Simulation summary

compound	symmetry	system	functional	remark	result
Y3Cu2In3	P31m	-	OFR2	-	density of states within about 0.4 eV of the Fermi energy 0.638 states/eV per atom
YNi2SiP	I4mm	(100) surface, 5.8 Å film	MS-B86bl	-	work function φ 4.0 eV
Ru2TaVO8	Imm2	-	LDA	-	density of states within about 0.4 eV of the Fermi energy 0.415 states/eV per atom
Si6Ge5Sn	P-4m2	neutral H_i defect, 24-atom cell, from the pure elements	GGA-PBEsol	-	E_form 1.2 eV
Mg2TaN3	-	(100)-oriented film, about 10 Å thick ({11-20} on the underlying hexagonal axes), with Zn for the outermost Mg	HISS	-	ionisation energy 7.0 eV
Mg6In2Ga	P-62m	(10-10) surface, 20.8 Å film	r2SCAN+SOC	doubtful: the k-mesh, or the interpolation on it, may be too coarse	density of states within about 0.2 eV of the Fermi energy 0.291 states/eV per atom
chalcopyrite AgAlTe2	-	vanadium-on-Al substitution, 1 in 8	LDA	-	net spin magnetic moment per cell 2 μB; largest on-site spin moment 2.413 μB
Cs2PtF4Cl2	I4/mmm	(100) surface, 3.5 Å film	MGGAC	-	EA 3.9 eV